Formula & System & Method & Remark & Result \\
\hline
Ru(CH$_2$CHCHCH$_2$)(CO)$_3$* → Ru(CH$_2$CHCHCH)(CO)$_3$* + H* on Ru(0001) precovered with 7.5 CO/nm² & surface cell area 1.59 nm² & RPBE//rev-vdW-DF2 & - & apparent activation barrier, referenced to the gas-phase reactant 2.13 eV \\
HCOOH* → HCOO* + H* on acac-precovered Mo(110) (2.3 acac/nm²) & 1.75 nm² cell, acac: acetylacetonate & RPBE//rev-vdW-DF2 & the layer has a lower arrangement that the search missed; any barrier to entering the layer is left out & apparent activation barrier, referenced to the gas-phase reactant 0.61 eV \\
the reaction EtCpH* → (EtCp)* + H* on Ni/Si-terminated NiSi(111) precovered with 1.9 (EtCp) per nm² & 1.54 nm² cell, EtCpH: 1-ethylcyclopentadiene & RPBE//rev-vdW-DF2 & any barrier to entering the layer is left out & apparent activation barrier, referenced to the gas-phase reactant 0.50 eV \\
reaction Ti(CH3CH(CH3)O)4* → Ti(CH3CH(CH3)O)3(CH3C(CH3)O)* + H* on Si-terminated C54-TiSi2(111) precovered with 7.7 Cl per nm² & surface cell area 1.82 nm² & optB88-vdW//rev-vdW-DF2 & the same calculation in rev-vdW-DF2 missed its lab check on clean surfaces' barriers; the surface itself rearranges; the layer rearranges into a higher form than its reference, and a lower one may exist; may include a further rebuilding of the surface; any barrier to entering the layer is left out & apparent activation barrier, referenced to the gas-phase reactant 0.30 eV \\
Ir(hfac)(CO)$_2$* → Ir(CF$_3$C(O)CC(CF$_3$)O)(CO)$_2$* + H* on Ir(111) with 5.6 NH nm⁻² preadsorbed & 1.61 nm² cell, hfac: hexafluoroacetylacetonate & optB88-vdW//rev-vdW-DF2 & the same calculation in rev-vdW-DF2 missed its lab check on clean surfaces' barriers; the layer has a lower arrangement that the search missed; the barrier may be too high, as the path starts above the reactants' lowest state; counts from the reactant's rearranged layer; the top may be too high, as its layer is in a higher form than the reactant's; the search may have missed a lower arrangement of the layer & apparent activation barrier, referenced to the gas-phase reactant -0.70 eV; transition-state energy relative to that on the clean surface, both referenced to the gas phase 0.97 eV \\
reaction Co(acac)3* → Co(CH3C(O)CHC(CH2)O)(acac)2* + H* on Si-terminated CoSi2(111) precovered with 2.0 acac per nm² & 1.49 nm² cell, acac: acetylacetonate & RPBE//rev-vdW-DF2 & - & apparent activation barrier, referenced to the gas-phase reactant 2.56 eV \\
reaction Rh(C2H4)2(acac)* → Rh(CH3C(O)CHC(CH2)O)(C2H4)2* + H* on Rh(211) precovered with 11.2 H per nm² & 1.78 nm² cell, acac: acetylacetonate & optB88-vdW//rev-vdW-DF2 & the same calculation in rev-vdW-DF2 missed its lab check on clean surfaces' barriers; any barrier to entering the layer is left out & apparent activation barrier, referenced to the gas-phase reactant -1.51 eV \\
reaction Ru(dmbd)(CO)3* → Ru(CH3C(CH2)C(CH2)CH2)(CO)3* + H* on Al-terminated RuAl(100) precovered with 1.9 CH3CH(CH2)CH3 per nm² & 1.61 nm² cell, dmbd: 2,3-dimethylbutadiene & optB88-vdW//rev-vdW-DF2 & the same calculation in rev-vdW-DF2 missed its lab check on clean surfaces' barriers; any barrier to entering the layer is left out; DFT didn't follow the whole path & apparent activation barrier, referenced to the gas-phase reactant -0.32 eV \\
reaction Al(CH3)3* → Al(CH3)2* + CH3* on Al-terminated θ-CuAl2(001) precovered with 3.8 (Cp) per nm² & surface cell area 1.83 nm² & RPBE//rev-vdW-DF2 & the barrier may be far too high, as the path may not begin at the reactant's lowest pose; the surface itself rearranges; the layer rearranges into a higher form than its reference, and a lower one may exist; the search may have missed a lower arrangement of the layer & apparent activation barrier, referenced to the gas-phase reactant 2.24 eV \\
SiH$_2$Cl$_2$* dissociation into SiHCl$_2$* and H* on the Si-terminated (112) surface of tetragonal WSi$_2$ with 14.5 preadsorbed F atoms per nm² & surface cell area 1.24 nm² & RPBE//rev-vdW-DF2 & the layer has a lower arrangement that the search missed; the surface itself rearranges; counts from the reactant's rearranged layer; may include a further rebuilding of the surface & apparent activation barrier, referenced to the gas-phase reactant 2.24 eV; transition-state energy relative to that on the clean surface, both referenced to the gas phase 1.75 eV \\